Simulation summary

HSE gives delafossite CuYO2 (R-3m) a theoretical bandgap energy of 3.93 eV. Experiment gives CuYO2 (phase not stated) an optical gap of 3.5 eV. LDA gives Zn3CoN (zinc cobalt nitride) (P4/mmm) a N(E) within ~0.4 eV of E_F of 0.455 states/eV per atom, an electron spin polarization in an energy window around E_F of -7.18 % and a maximum site-projected spin moment of 0.463 Bohr magnetons. HSE gives InAl2N3 (indium aluminum nitride) (P-3m1) a theoretical min. direct gap of 4.236 eV. GGA-PBEsol predicts that disilicon carbide (I-4m2) has an atomic volume of 12.8 A^3/atom. HSE06+D3 predicts that NbSe2H (R3m) has a highest phonon frequency at q = 0 for the cell used in the calculation of 1339 1/cm. TASK gives LaBiAl2O6 (lanthanum bismuth aluminum oxide) (Imm2) (remark: doubtful) a reciprocal of the direction-averaged inverse hole effective mass of 1.402 m0. r²SCAN predicts that CaSn2As (calcium tin arsenide) (P4/mmm) (on the lattice of CaSn2Sb) has a N(E) within ~0.2 eV of E_F of 0.537 states/eV per atom and a mean Fermi velocity ⟨v_F⟩ of 7.092 10⁵ m/s. MACE-MPA-0 (machine-learned potential) gives Sc2SnSb (R-3m) a formation energy from the elements of -0.67 eV/atom.